Q: What does B3LYP-D4/C-PCM give for the TS2 structure on the Nb–O cleavage pathway of NbO(OH)2-ONbO(OH)2 (a molecular model of Nb2O5) reacting with HCl in water (3 further explicit waters, etchant at 1 mol/L, its parts already together, a path on which the metal first binds the new group; at this point: Nb-O breaks)?
A: The r(Nb–O_leaving) is 3.166 angstrom and the imaginary frequency (absolute value) is 48 cm^-1.

Task: estimate the ωB97X-D3(BJ) result for the gas-phase protolysis Nb(CH3)3Cl2 + HCOOH → Nb(HCOO)(CH3)2Cl2 + CH4.
Answer: distance between the newly bonded Nb and O atoms in the first product 2.18 angstrom, Mayer's bond order for the new niobium-oxygen bond in the first-listed product 1.09, Hirshfeld charge q(Nb) in the first product 0.81 e, length of the new hydrogen–carbon bond in the second reaction product 1.10 angstrom and second-product Mayer bond order for the newly created H–C bond 1.00

Task: estimate the B3LYP-D4/C-PCM result for the first saddle point on the reaction path for Nb–O bond rupture by HF in water-solvated NbO(OH)2-ONbO(OH)2 (cluster model for Nb2O5) (3 further explicit waters, etchant at 1 mol/L, a path on which the metal first binds the new group; at this point: Nb-F forms and H transfer).
Answer: r(Nb–O_leaving) 1.876 angstrom, imaginary frequency (absolute value) 145 cm^-1, internuclear distance of the nascent Nb–F bond 2.753 angstrom and angle θ between the incipient bond and the bond to the leaving group (LG) 75 degrees